Simulation summary

formula; space group; case; theory; remark; result
Ge (germanium); -; Ir at a substitutional site, neutral, 1 unpaired electron; hybrid DFT (HSE06); from a small supercell, whose images affect the defect strongly; "smallest eigenvalue of the on-site force-constant matrix of Ir 16.4 eV/Å²; middle eigenvalue of the on-site force-constant matrix of Ir 16.4 eV/Å²; Ir self-force constant along the stiffest principal axis 18.3 eV/Å²"
zinc-blende GeSi; No. 216; substitutional Ir on the Si site, ordered model, charge +1; hybrid DFT (HSE06); from a small supercell, whose images affect the defect strongly; Ir self-force constant (same in all directions) 16.9 eV/Å²